[GGA-PBEsol] RhWTi2 in P4/mmm, no. 123: lowest optical phonon at the zone centre (negative if imaginary) = 132.4 cm⁻¹, resistivity from phonons at 300 K (in the basal plane) = 13.25 μΩ cm, resistivity from phonons at 300 K (along c) = 17.57 μΩ cm, electron-phonon coupling constant λ = 0.319, electrons' mean free path at 300 K = 8.146 nm
[MACE-MPA-0 (machine-learned potential)] W3Ta2Zr in P2/m, no. 10: lowest optical phonon at the zone centre (negative if imaginary) = 85.10 cm⁻¹
[r²SCAN] ilmenite-type SnZnO3 in R-3, no. 148, uniaxial ε_[0001] = +3.6%, ε⊥ = 0: lowest optical phonon at the zone centre (negative if imaginary) = 100.5 cm⁻¹
[rev-vdW-DF2] CTe2 in Pa-3, no. 205 (remark: doubtful: the differences between the cells may be largely numerical noise or rounding): lowest optical phonon at the zone centre (negative if imaginary) = -43.16 cm⁻¹
[r2SCAN+rVV10] MoZrSe4 in Pmmn, no. 59: lowest optical phonon at the zone centre (negative if imaginary) = 18.65 cm⁻¹
[GGA-PBEsol] ordered Cd0.75Hg0.25Se in P3m1, no. 156: lowest optical phonon at the zone centre (negative if imaginary) = 22.35 cm⁻¹, mean lattice thermal conductivity at 300 K = 2.265 W/(m K), lattice thermal conductivity across the c axis at 300 K = 2.464 W/(m K), lattice thermal conductivity along the c axis at 300 K = 1.867 W/(m K), mean lattice thermal conductivity at 300 K with a single isotope of each element = 2.296 W/(m K)
[r²SCAN] BiLaNa2S4 in P2/m, no. 10, uniaxial [100] strain of +0.5%: lowest optical phonon at the zone centre (negative if imaginary) = 40.20 cm⁻¹, mean electronic relative permittivity = 5.951, long-wavelength refractive index (mean over directions) = 2.439
[GGA-PBEsol] BiLi2NaBr6 in R-3, no. 148, +2.25% biaxial (0001) strain at constant perpendicular cell length: lowest optical phonon at the zone centre (negative if imaginary) = 46.55 cm⁻¹, mean electronic relative permittivity = 3.700, long-wavelength refractive index (mean over directions) = 1.924, birefringence (extraordinary less ordinary index) = -0.229
[GGA-PBEsol] AlIrRuHf in F-43m, no. 216, uniaxial [111] strain of -1%: lowest optical phonon at the zone centre (negative if imaginary) = 173.4 cm⁻¹
[MACE-MPA-0 (machine-learned potential)] AlNiPdBa in R3m, no. 160: lowest optical phonon at the zone centre (negative if imaginary) = 51.68 cm⁻¹
[HSEsol] NiRh2Mo3 in P-6m2, no. 187: lowest optical phonon at the zone centre (negative if imaginary) = 70.91 cm⁻¹
[PET-OMAD-S+D3(BJ) (machine-learned potential)] LiICl2 in P6_3/mmc, no. 194: lowest optical phonon at the zone centre (negative if imaginary) = 13.51 cm⁻¹
[r2SCAN+D3(BJ)] HfTe2 in P6_3mc, no. 186, P = 4.5 GPa: lowest optical phonon at the zone centre (negative if imaginary) = 27.03 cm⁻¹
[HSE] NbTaSi in Fmmm, no. 69: lowest optical phonon at the zone centre (negative if imaginary) = 114.6 cm⁻¹
[GGA-PBEsol] ordered Ge0.1Sn0.9 in R3m, no. 160, +3% biaxial (0001) strain at constant perpendicular cell length: lowest optical phonon at the zone centre (negative if imaginary) = 25.56 cm⁻¹
[r²SCAN] zinc-blende BeSe in F-43m, +3% shear strain between [001] and [110]: lowest optical phonon at the zone centre (negative if imaginary) = 480.9 cm⁻¹, mean lattice thermal conductivity at 300 K = 97.40 W/(m K), mean lattice thermal conductivity at 300 K with a single isotope of each element = 227.5 W/(m K)
[PET-OMat-S (machine-learned potential)] NbW2VSi4 in Pmm2, no. 25 (remark: doubtful: it relaxed to a cell whose proportions differ from the given one's by over 8%): lowest optical phonon at the zone centre (negative if imaginary) = 63.51 cm⁻¹
[r²SCAN] InTl3Ba4Sb4 in Cm, no. 8: lowest optical phonon at the zone centre (negative if imaginary) = 39.02 cm⁻¹
[GGA-PBEsol] ordered Ge0.8Sn0.2 in C2/m, no. 12: lowest optical phonon at the zone centre (negative if imaginary) = 50.33 cm⁻¹, mean lattice thermal conductivity at 300 K = 19.77 W/(m K), mean lattice thermal conductivity at 300 K with a single isotope of each element = 21.09 W/(m K)
[r²SCAN] SnBa3S4 in Pmm2, no. 25, P = 6 GPa: lowest optical phonon at the zone centre (negative if imaginary) = 36.28 cm⁻¹, mean electronic relative permittivity = 6.678, long-wavelength refractive index (mean over directions) = 2.584
[PET-MAD-S 1.6 (machine-learned potential)] Pt2Zr3 in P-3m1, no. 164 (remark: doubtful: it relaxed to a cell whose proportions differ from the given one's by over 8%): lowest optical phonon at the zone centre (negative if imaginary) = 74.07 cm⁻¹
[HSE] Sr4SeTe3 in Cmmm: lowest optical phonon at the zone centre (negative if imaginary) = 52.41 cm⁻¹
[vdW-DF2] Sn3H12GaN in R3m, no. 160: lowest optical phonon at the zone centre (negative if imaginary) = -62.70 cm⁻¹
[EAM (force field)] ordered Mo0.25W0.75 in Immm, no. 71, +2% biaxial (010) strain at constant perpendicular cell length: lowest optical phonon at the zone centre (negative if imaginary) = 126.0 cm⁻¹
[PET-OMAD-S (machine-learned potential)] Zn4Hg3Te7 in I-4m2, no. 119: lowest optical phonon at the zone centre (negative if imaginary) = 20.56 cm⁻¹, mean lattice thermal conductivity at 300 K = 1.508 W/(m K), lattice thermal conductivity across the c axis at 300 K = 1.770 W/(m K), mean lattice thermal conductivity at 300 K with a single isotope of each element = 1.520 W/(m K)
[r²SCAN] Na3Br2Cl in Cmcm, no. 63: lowest optical phonon at the zone centre (negative if imaginary) = 76.83 cm⁻¹, mean electronic relative permittivity = 2.619, long-wavelength refractive index (mean over directions) = 1.618
[GGA-PBEsol] CuLaS2 in P3m1, no. 156, P = 1 GPa: lowest optical phonon at the zone centre (negative if imaginary) = 78.16 cm⁻¹, mean electronic relative permittivity = 9.030, long-wavelength refractive index (mean over directions) = 3.005, birefringence (extraordinary less ordinary index) = -0.013
[r²SCAN] AsSAt in P2_1/m, no. 11: lowest optical phonon at the zone centre (negative if imaginary) = -63.32 cm⁻¹, mean electronic relative permittivity = 10.60, long-wavelength refractive index (mean over directions) = 3.256
[r²SCAN] Fe2C in I4/mcm, no. 140, at the lattice parameters of Fe2B: lowest optical phonon at the zone centre (negative if imaginary) = -420.0 cm⁻¹
[r²SCAN] In4N2PSb in P3m1, no. 156, (0001)-plane biaxial strain: -3%: lowest optical phonon at the zone centre (negative if imaginary) = 23.10 cm⁻¹
[r²SCAN] ZnCaLi2Rb2Se4 in C222, no. 21, [010], [001] shear strain component = +3.38%: lowest optical phonon at the zone centre (negative if imaginary) = 44.70 cm⁻¹, mean electronic relative permittivity = 4.021, long-wavelength refractive index (mean over directions) = 2.005
[GGA-PBEsol] PbHfO4 in P-42_1m, no. 113: lowest optical phonon at the zone centre (negative if imaginary) = 71.56 cm⁻¹, mean lattice thermal conductivity at 300 K = 13.85 W/(m K), lattice thermal conductivity across the c axis at 300 K = 13.49 W/(m K), lattice thermal conductivity along the c axis at 300 K = 14.55 W/(m K), mean lattice thermal conductivity at 300 K with a single isotope of each element = 13.89 W/(m K)